Simulation summary

Q: What does r2SCAN give for a periodically ordered alloy containing 1 C_Si per 32 Si lattice sites in Si (silicon) (Fd$\bar{3}$m, #227) (charge-neutral Si$_{31}$C cell with I$\bar{4}$3m symmetry, under [111] uniaxial tensile stress, remaining stresses zero)?
A: The shortest interatomic distance d(Si–C) at the highest stress for pairs that were neighbours before straining is 1.99 angstrom, the d$_{max}$(Si–C) at peak stress over pairs that are neighbors at zero strain is 2.41 angstrom, the min. Si-Si distance at max. stress (neighbors defined at zero strain) is 2.34 angstrom and the largest separation of initially neighboring silicon atoms at the highest stress reached is 2.68 angstrom.